LAK on r²SCAN geometries run on amorphous In-Ga oxide (In:Ga = 1:1), Ga atom (neighbours O at 1.87, 1.87, 1.95, 1.98 and 2.20 Å; nearest metal Ga at 2.89 Å; 2.14 Å from the defect) at an O vacancy (charge +2; the missing O was bonded to 2 In and 2 Ga; nearest metals Ga at 2.0 Å, Ga at 2.1 Å, In at 2.4 Å, In at 2.5 Å and Ga at 3.2 Å) (remark: such values missed their lab check; a learned potential made the glass) finished: nuclear quadrupole coupling constant C_Q of ⁷¹Ga = -24.7 MHz, quadrupolar asymmetry = 0.08
LAK on r²SCAN geometries run on amorphous indium gallium oxide with an atomic In:Ga ratio of 1:2, Ga atom (with a share of the trapped electrons; neighbours O at 1.84, 1.92 and 1.93 Å; nearest metal In at 2.60 Å; 3.58 Å from the defect) at interstitial H (charge -1; as a hydroxyl; nearest metals Ga at 2.4 Å, Ga at 2.5 Å, Ga at 2.6 Å, Ga at 2.6 Å and In at 2.8 Å) (remark: such values missed their lab check; a learned potential made the glass; metals trap two of the electrons, and in HSE06 such forms are almost never as stable as charge +1; includes a lasting rearrangement of the glass) finished: nuclear quadrupole coupling constant C_Q of ⁷¹Ga = -22.9 MHz, quadrupolar asymmetry = 0.32
LAK on r²SCAN geometries run on glassy Ga₂O₃, Ga atom (bonded to 6 O; to 5 O without the defect; 2.58 Å from the defect) at interstitial H (charge -1; as a hydroxyl; nearest metals Ga at 2.4 Å, Ga at 2.4 Å, Ga at 2.6 Å, Ga at 2.6 Å and Ga at 2.6 Å) (remark: such values missed their lab check; a learned potential made the glass; metals trap two of the electrons; includes a lasting rearrangement of the glass) finished: nuclear quadrupole coupling constant C_Q of ⁷¹Ga = 10.9 MHz
r²SCAN with semicore states run on amorphous indium gallium oxide with an atomic In:Ga ratio of 3:1, Ga atom (bonded to 5 O at 1.88 to 1.99 Å), defect-free, melt-quenched sample 8 (remark: such values missed their lab check; a learned potential made the glass; the sign means little, as η is near 1) finished: nuclear quadrupole coupling constant C_Q of ⁷¹Ga = 14.9 MHz
LAK on r²SCAN geometries run on amorphous phase of In-Ga-Zn-O with 5:1:6 cation stoichiometry, Ga atom (bonded to 4 O; 3.09 Å from the defect) at interstitial H (charge -1; as a hydroxyl; nearest metals In at 2.6 Å, In at 2.6 Å, In at 2.6 Å, Ga at 2.7 Å and Zn at 2.9 Å) (remark: such values missed their lab check; a learned potential made the glass; it may ionize in a larger cell; metals trap two of the electrons, and in HSE06 such forms are almost never as stable as charge +1; includes a lasting rearrangement of the glass; the sign means little, as η is near 1) finished: nuclear quadrupole coupling constant C_Q of ⁷¹Ga = 22.7 MHz
DFT-r2SCAN run on amorphous phase of In-Ga-Zn-O with 3:2:1 cation stoichiometry, Ga atom (bonded to 4 O; 3.30 Å from the defect) at interstitial H (charge -1; as a hydroxyl; nearest metals Ga at 2.6 Å, Ga at 2.6 Å, In at 2.6 Å, Ga at 2.6 Å and In at 2.7 Å) (remark: such values missed their lab check; a learned potential made the glass; it may ionize in a larger cell; metals trap two of the electrons, and in HSE06 such forms are almost never as stable as charge +1) finished: nuclear quadrupole coupling constant C_Q of ⁷¹Ga = -19.5 MHz, quadrupolar asymmetry = 0.80
LAK on r²SCAN geometries run on amorphous phase of In-Ga-Zn-O with 1:4:1 cation stoichiometry, Ga atom (bonded to 5 O; 3.38 Å from the defect) at an O vacancy holding two H (charge +2; as one H on metal and a hydroxyl; the missing O was bonded to 1 In, 1 Ga and 2 Zn; nearest metals Zn at 1.9 Å, Zn at 2.0 Å, Ga at 2.2 Å, In at 2.4 Å and Ga at 3.5 Å) (remark: such values missed their lab check; a learned potential made the glass; the structure isn't a minimum in HSE06) finished: nuclear quadrupole coupling constant C_Q of ⁷¹Ga = -15.5 MHz
LAK on r²SCAN geometries run on amorphous phase of In-Ga-Zn-O with 10:1:1 cation stoichiometry, Ga atom (bonded to 5 O; 2.85 Å from the defect) at an O vacancy holding two H (charge +2; as one H on metal and a hydroxyl; the missing O was bonded to 2 Ga and 1 Zn; nearest metals Ga at 1.8 Å, Zn at 1.9 Å, Ga at 2.8 Å, Ga at 3.2 Å and In at 3.5 Å) (remark: such values missed their lab check; a learned potential made the glass) finished: nuclear quadrupole coupling constant C_Q of ⁷¹Ga = 23.8 MHz
LAK on r²SCAN geometries run on amorphous Ga-Zn oxide (Ga:Zn = 1:2), Ga atom (bonded to 4 O; 3.21 Å from the defect) at an O vacancy (charge +2; the missing O was bonded to 1 Ga and 2 Zn; nearest metals Zn at 1.9 Å, Ga at 2.2 Å, Zn at 2.6 Å, Ga at 3.2 Å and Ga at 3.9 Å) (remark: such values missed their lab check; a learned potential made the glass; includes a lasting rearrangement of the glass) finished: nuclear quadrupole coupling constant C_Q of ⁷¹Ga = -18.0 MHz
LAK on r²SCAN geometries run on amorphous indium gallium oxide with an atomic In:Ga ratio of 2:1, Ga atom (bonded to 4 O; 2.45 Å from the defect) at interstitial H (charge -1; as a hydroxyl; nearest metals Ga at 2.3 Å, Ga at 2.4 Å, In at 2.6 Å, In at 2.8 Å and Ga at 3.0 Å) (remark: such values missed their lab check; a learned potential made the glass; it may ionize in a larger cell; metals trap two of the electrons, and in HSE06 such forms are almost never as stable as charge +1; includes a lasting rearrangement of the glass) finished: nuclear quadrupole coupling constant C_Q of ⁷¹Ga = -14.6 MHz
LAK on r²SCAN geometries run on amorphous gallium zinc oxide with an atomic Ga:Zn ratio of 1:1, Ga atom (bonded to 4 O at 1.82 to 1.89 Å) (the lower in coupling of 2 such), defect-free, melt-quenched sample 7 (remark: such values missed their lab check; a learned potential made the glass) finished: nuclear quadrupole coupling constant C_Q of ⁷¹Ga = -19.1 MHz
HSE06 on r²SCAN geometries run on amorphous phase of In-Ga-Zn-O with 2:3:1 cation stoichiometry, Ga atom (neighbours O at 1.85, 1.87 and 1.88 Å; H at 1.55 Å; nearest metal Ga at 2.95 Å; 1.55 Å from the defect) at an O vacancy holding two H (charge 0; as two H on metals; the missing O was bonded to 1 In, 2 Ga and 1 Zn; nearest metals Ga at 2.0 Å, Ga at 2.2 Å, In at 2.3 Å, Zn at 2.8 Å and Ga at 3.4 Å) (remark: such values missed their lab check; a learned potential made the glass) finished: nuclear quadrupole coupling constant C_Q of ⁷¹Ga = -19.4 MHz, quadrupolar asymmetry = 0.75
r²SCAN with semicore states run on amorphous gallium zinc oxide with an atomic Ga:Zn ratio of 1:5, Ga atom (bonded to 4 O at 1.83 to 1.88 Å), defect-free, melt-quenched sample 5 (remark: such values missed their lab check; a learned potential made the glass; the sign means little, as η is near 1) finished: nuclear quadrupole coupling constant C_Q of ⁷¹Ga = -9.3 MHz
HSE06 on r²SCAN geometries run on amorphous indium gallium oxide with an atomic In:Ga ratio of 1:5, Ga atom (neighbours O at 1.84, 1.85, 1.87 and 1.89 Å; nearest metal Ga at 3.17 Å; 3.3 Å from the defect) at interstitial H (charge +1; as a hydroxyl; nearest metals Ga at 2.4 Å, Ga at 2.5 Å, Ga at 2.6 Å, Ga at 2.8 Å and Ga at 3.1 Å) (remark: such values missed their lab check; a learned potential made the glass; includes a lasting rearrangement of the glass) finished: nuclear quadrupole coupling constant C_Q of ⁷¹Ga = 3.6 MHz, quadrupolar asymmetry = 0.75
DFT-r2SCAN run on amorphous phase of In-Ga-Zn-O with 2:1:3 cation stoichiometry, Ga atom (with a share of the trapped electrons; neighbours O at 1.84, 1.87 and 1.90 Å; nearest metal Zn at 2.45 Å; 2.87 Å from the defect) at an O vacancy holding one H (charge -1; as H on metal; the missing O was bonded to 2 In and 2 Zn; nearest metals In at 2.2 Å, In at 2.3 Å, Zn at 2.4 Å, Ga at 2.9 Å and Zn at 3.0 Å) (remark: such values missed their lab check; a learned potential made the glass; it may ionize in a larger cell; metals trap two of the electrons, and in HSE06 such forms are almost never as stable as charge +1; the sign means little, as η is near 1) finished: nuclear quadrupole coupling constant C_Q of ⁷¹Ga = 14.9 MHz, quadrupolar asymmetry = 0.87
LAK on r²SCAN geometries run on amorphous InGaZnO4 of low density (4.75 g/cm³), Ga atom (bonded to 4 O; 2.46 Å from the defect) at two interstitial H from a split H2 (charge 0; as one H on metal and a hydroxyl; the metals nearest to either H are Zn at 1.6 Å, Ga at 2.5 Å, Zn at 2.5 Å, Ga at 3.2 Å and In at 3.7 Å) (remark: such values missed their lab check; a learned potential made the glass) finished: nuclear quadrupole coupling constant C_Q of ⁷¹Ga = 19.7 MHz